{"formula": "C", "sg": "Fd-3m", "case": "Mg on C's site, charge -2", "xc": "DFT (r2SCAN)", "remark": "such values missed their lab check", "ΔEB(C 1s) relative to the perfect crystal (initial state, mean of 4 atoms 1.8 Å from the defect centre) [eV]": -4.82, "ΔEB(C 1s) relative to the perfect crystal (initial state, mean of 11 atoms 2.6 Å from the defect centre) [eV]": -1.68}
{"formula": "4H-SiC", "sg": "P63mc", "case": "interstitial C next to interstitial C, 4H polytype, charge +2, on the C site with 4 Si at 1.88 to 1.90 Å and the C site with 4 Si at 1.89 Å", "xc": "DFT (r2SCAN)", "remark": "such values missed their lab check", "ΔEB(C 1s) relative to the perfect crystal (initial state, mean of 2 atoms 0.6 Å from the defect centre) [eV]": 2.76, "carbon 1s initial-state core-level shift (CLS) in binding energy with respect to the pristine crystal, for the one atom with the lower value among 2 inequivalent types 1.9 Å from the center of the defect [eV]": 1.57, "C 1s BE shift vs. defect-free bulk in the initial-state approximation (single atom 1.9 Å from the defect centre, higher-valued of 2 environments at this distance) [eV]": 1.66, "ΔEB(C 1s) relative to the perfect crystal (initial state, mean of 2 atoms 2.7 Å from the defect centre) [eV]": 0.94, "ΔEB(C 1s) relative to the perfect crystal (initial state, mean of 2 atoms 2.9 Å from the defect centre) [eV]": 1.04, "ΔEB(C 1s) w.r.t. perfect bulk (initial-state approx., 1 atom, 3.4 Å from defect center) [eV]": 0.88}